{"formula": "Al2SbAs", "sg": "P-4m2, no. 115", "case": "Ti interstitial defect (Ti_i), chemically ordered alloy, elemental reservoirs (Δμi = 0 for all species)", "xc": "rev-vdW-DF2 with HSE06 band edges", "remark": "a lower state may be missing; not checked against measurements", "E_form (EF at midgap) [eV]": 1.02, "equilibrium charge state for a mid-gap Fermi level [e]": 1}
{"formula": "YAl3N4", "sg": "Cm, no. 8", "case": "Ag substitutional on Al (Ag_Al), alloy with ordered site occupancy, 2a crystallographic site with 4 adjacent nitrogen atoms, 1.96 Å away on average, μi set to the energy per atom of each pure element", "xc": "rev-vdW-DF2 with HSE06 band edges", "remark": "not checked against measurements", "E_form (EF at midgap) [eV]": 5.09, "equilibrium charge state for a mid-gap Fermi level [e]": -2}
{"formula": "InAlP2", "sg": "P-4m2, no. 115", "case": "Cr interstitial defect (Cr_i), chemical potentials referenced to the elemental phases", "xc": "rev-vdW-DF2 with HSE06 band edges", "remark": "a lower state may be missing; not checked against measurements", "E_form (EF at midgap) [eV]": 1.95, "equilibrium charge state for a mid-gap Fermi level [e]": 1}
{"formula": "GaAl7N8", "sg": "Cm, no. 8", "case": "Pt interstitial defect (Pt_i), chemically ordered alloy, elemental reservoirs (Δμi = 0 for all species)", "xc": "r²SCAN with HSE06 band edges", "remark": "a lower state may be missing; not converged with the cell's size; not checked against measurements", "E_form (EF at midgap) [eV]": 7.73, "equilibrium charge state for a mid-gap Fermi level [e]": 0.00}